{"compound": "orthorhombic CaTmMn2O6", "space_group": "Pmc2_1", "method": "r2SCAN", "remark": "4f levels left out", "computed k-mesh bandgap (can be wider than the actual bandgap, values under 0.1 eV given as 0) [eV]": 0.00}
{"compound": "trigonal CaTlFeF6", "space_group": "P-31c", "method": "PBE+U", "computed k-mesh bandgap (can be wider than the actual bandgap, values under 0.1 eV given as 0) [eV]": 2.83}
{"compound": "cubic Eu4Rh7Pb6", "space_group": "Im-3m", "method": "PBE+U", "computed k-mesh bandgap (can be wider than the actual bandgap, values under 0.1 eV given as 0) [eV]": 0.00}
{"compound": "monoclinic LaFe2GaSn2", "space_group": "P2_1/m", "method": "PBE", "computed k-mesh bandgap (can be wider than the actual bandgap, values under 0.1 eV given as 0) [eV]": 0.00}
{"compound": "CsCdFeF6", "space_group": "Imma", "method": "r2SCAN", "computed k-mesh bandgap (can be wider than the actual bandgap, values under 0.1 eV given as 0) [eV]": 2.47}
{"compound": "monoclinic Cs2RbNiF6", "space_group": "C2/m", "method": "PBE+U", "computed k-mesh bandgap (can be wider than the actual bandgap, values under 0.1 eV given as 0) [eV]": 2.62}
{"compound": "orthorhombic FeCo2O4", "space_group": "Imma", "method": "PBE+U", "computed k-mesh bandgap (can be wider than the actual bandgap, values under 0.1 eV given as 0) [eV]": 1.15}
{"compound": "tetragonal Cs3CrF7", "space_group": "P4/mbm", "method": "r2SCAN", "computed k-mesh bandgap (can be wider than the actual bandgap, values under 0.1 eV given as 0) [eV]": 0.46}
{"compound": "rhombohedral Tb2Fe11Ni6", "space_group": "R-3m", "method": "PBE", "remark": "4f levels left out", "computed k-mesh bandgap (can be wider than the actual bandgap, values under 0.1 eV given as 0) [eV]": 0.00}
{"compound": "orthorhombic TmMnSi3", "space_group": "Cmmm", "method": "PBE", "remark": "4f levels left out", "computed k-mesh bandgap (can be wider than the actual bandgap, values under 0.1 eV given as 0) [eV]": 0.00}
{"compound": "monoclinic SnCrO2F2", "space_group": "C2/c", "method": "PBE+U", "computed k-mesh bandgap (can be wider than the actual bandgap, values under 0.1 eV given as 0) [eV]": 0.00}
{"compound": "wakefieldite (yttrium orthovanadate)", "method": "PBE+U", "computed k-mesh bandgap (can be wider than the actual bandgap, values under 0.1 eV given as 0) [eV]": 2.98}